First-principles data

We ran r2SCAN on Sr₆Sb₂AsBr₃ in C2/m, No. 12 and found that its hole effective mass (harmonic mean over directions) is 0.667 m0, its Γ-point frequency of the computational cell's topmost phonon branch is 157.8 cm^-1 and its energy of mixing ΔE_mix (reference states: Sr₂SbBr and Sr₂AsBr, both in space group R-3m) is 3.403 meV per atom.